Computed values

r²SCAN run on Sr2PaN3 in Fddd, orthorhombic finished: ΔH_f = -1.5 eV per atom
r²SCAN run on Pt3AgB in C2/m, monoclinic finished: ΔH_f = -0.3 eV per atom
r²SCAN run on KAc2CuO5 in P4/mbm, tetragonal finished: ΔH_f = -2.5 eV per atom
r²SCAN run on WCoPt14 in P4/mmm, tetragonal finished: ΔH_f = -0.1 eV per atom